Simulation summary

Q: What does PET-OMat-S+D3(BJ) (machine-learned potential) give for HgZnNCl (P3m1, No. 156) (remark: doubtful: the cell is unstable against strain in DFT)?
A: The c11 is 68.20 GPa, the c12 is 87.38 GPa, the c13 is 11.64 GPa, the c33 is 55.91 GPa and the c44 is 2.22 GPa.